| Crystal | Symmetry | System | Theory | Total fluorine spin population [electrons] | Total hafnium spin population [electrons] | Total oxygen spin population [electrons] | Total titanium spin population [electrons] |
|---|---|---|---|---|---|---|---|
| monoclinic HfO2 | P21/c | Ti on Hf's site next to interstitial F, charge -2, spin 1/2, about C1 symmetry | DD-PBE0 on HSE06 geometries | 0.00 | 0.02 | 0.08 | 0.90 |